N diffusion along the coherent interface of Rh(111) with Ru(0001), coincidence lattice with 1:1 surface cells, θ = 0°, ε(Ru) = -0.6%, -0.6% by PBEsol (remark: the same calculation in r2SCAN missed its lab check; an idealized interface) => energy of substitutional N above the most favourable N configuration there 1.39 eV, relative stability of the N interstitial (energy above the lowest-energy N state there) 0.00 eV
N diffusion along the coincidence interface of Ru(0001) with β-Si3N4(0001), 25:3 heterointerface supercell, azimuthal angle 30°, misfit strain of 2.6% and 2.6% accommodated in Si3N4 by RPBE (remark: the same calculation in r2SCAN missed its lab check; an idealized interface) => energy of substitutional N above the most favourable N configuration there 1.34 eV, relative stability of the N interstitial (energy above the lowest-energy N state there) 0.00 eV
N diffusion along the coincidence interface of Rh(111) with Si-terminated 3C-SiC(111), 4:3 heterointerface supercell, azimuthal angle 30°, misfit strain of 0.7% and 0.7% accommodated in SiC by PBEsol (remark: the same calculation in r2SCAN missed its lab check; an idealized interface) => energy of substitutional N above the most favourable N configuration there 1.31 eV, relative stability of the N interstitial (energy above the lowest-energy N state there) 0.00 eV